First-principles data

With r2SCAN+rVV10, we obtain for PdSiSe3 in C2/m a ΔEf of -0.46 eV atom⁻¹. With r2SCAN+D4, we obtain for Zn2Te3I4 in P-3m1 a ΔEf of -0.34 eV atom⁻¹. Calculations on Ba3P in R-3m with r2SCAN+rVV10 yield a ΔEf of -0.75 eV atom⁻¹. Calculations on VCu5AgBe3 in P4mm with DFT-r2SCAN yield a ΔEf of -0.03 eV atom⁻¹. Calculations on Ba2SrIr2O9 in P6_3/mmc with DFT-HSE06 yield a ΔEf of -1.66 eV atom⁻¹. Calculations on RbCuHfTe3 in Cmcm with r2SCAN+rVV10 yield a ΔEf of -0.91 eV atom⁻¹. With DFT-HSE06, we obtain for Sr2GaSbO6 in I4/m a ΔEf of -2.28 eV atom⁻¹. With DFT-r2SCAN, we obtain for K6O in I4/mmm a ΔEf of -0.48 eV atom⁻¹. With DFT-HSE06, we obtain for pyrochlore Pt2In2O7 a ΔEf of -1.11 eV atom⁻¹. Calculations on ScCu3Ga2 in P63/mmc with DFT-r2SCAN yield a ΔEf of -0.32 eV atom⁻¹. Calculations on Li4Pd3Pt in P-6m2 with DFT-r2SCAN yield a ΔEf of -0.47 eV atom⁻¹. With HSE06+D3, we obtain for Al2SnSb2 in Pnma a ΔEf of -0.10 eV atom⁻¹. With DFT-r2SCAN, we obtain for MnPd7 in P-6m2 a ΔEf of -0.17 eV atom⁻¹. With DFT-r2SCAN, we obtain for ScTaC2 in R-3m a ΔEf of -0.83 eV atom⁻¹. With DFT-r2SCAN, we obtain for CdAu2SnS4 in P2/c a ΔEf of -0.40 eV atom⁻¹. With DFT-r2SCAN, we obtain for HoPt7Ge2 in I4/mmm a ΔEf of -0.73 eV atom⁻¹. With r2SCAN+rVV10, we obtain for Sr4Sn2Se9 in Pbam a ΔEf of -1.47 eV atom⁻¹. With HSE06+D3, we obtain for Cs2CaSnF6 in Fm-3m a ΔEf of -3.09 eV atom⁻¹. With DFT-r2SCAN, we obtain for In2PbSnBi2 in P-6m2 a ΔEf of 0.05 eV atom⁻¹. Calculations on Ca3MgB8O16 in Pc with DFT-r2SCAN yield a ΔEf of -2.87 eV atom⁻¹. Calculations on YBi5Ti3MoO18 in P1 with DFT-r2SCAN yield a ΔEf of -2.35 eV atom⁻¹. Calculations on Co2BC in Amm2 with DFT-r2SCAN yield a ΔEf of 0.23 eV atom⁻¹. Calculations on Y2IrO6 in P2_1/c with DFT-r2SCAN yield a ΔEf of -2.47 eV atom⁻¹. Calculations on La6TeO12 in R-3 with DFT-r2SCAN yield a ΔEf of -3.27 eV atom⁻¹. Calculations on MgBe2O3 in Cmc21 with DFT-r2SCAN yield a ΔEf of -2.92 eV atom⁻¹. Calculations on Sr3LaAgMn2O9 in I4mm with r2SCAN+U yield a ΔEf of -2.55 eV atom⁻¹. Calculations on Nd3Ga5O12 in Ia-3d with DFT-r2SCAN yield a ΔEf of -2.74 eV atom⁻¹. With HSE06+D3, we obtain for ordered W0.25Mo0.75Se0.5S1.5 in P3m1 a ΔEf of -0.88 eV atom⁻¹. Calculations on Sm3Au3Bi4 in I-43d with DFT-r2SCAN yield a ΔEf of -0.82 eV atom⁻¹. Calculations on YScTe2S2 in P1 with DFT-r2SCAN yield a ΔEf of -1.62 eV atom⁻¹. With r2SCAN+rVV10, we obtain for SrSn3S4 in R3 a ΔEf of -0.99 eV atom⁻¹. Calculations on Na2S3 in Cmc21 with r2SCAN+rVV10 yield a ΔEf of -0.81 eV atom⁻¹. When Na2S3 (phase not stated) is measured, the formation enthalpy is -103.4 kcal/mol (298 K).